Computed values

formula; functional; new Ga–S bond length in the first product [Å]; MBO of the newly formed Ga–S bond in product 1; Hirshfeld charge of Ga in the first product [e]; H-F bond length in the second product (bond formed by the reaction) [Å]; H-F Mayer BO (bond formed, product 2)
reaction of GaF3 with CH3SH to form Ga(CH3S)F2 and HF in the gas phase; ωB97X-D3(BJ); 2.15; 1.26; 0.64; 0.93; 0.97